Calculated properties

* ordered Zr₀.₅Ti₀.₅O₂ [P2/c], native O interstitial: r²SCAN with HSE06 band edges (remark: further charges may be stable) transition level above valence band (+2/0) 0.98 eV, transition level below conduction band (+2/0) 3.77 eV, transition level above valence band (0/-2) 2.32 eV, transition level below conduction band (0/-2) 2.43 eV